## germanium-doped Hf0.5Zr0.5O2 in the polar Pca2_1 phase, Ge on 6.25% of cation sites, on a (001) polar-phase template at -1% epitaxial strain, in its own energetically favored orientation, one Hf15Zr15Ge2O64 quasirandom configuration
r2SCAN+rVV10 results
remark: not checked against measurements
pseudocubic lattice parameter, shortest axis: 4.968 angstrom
intermediate pseudo-cubic cell parameter: 5.081 angstrom
max(apc, bpc, cpc): 5.225 angstrom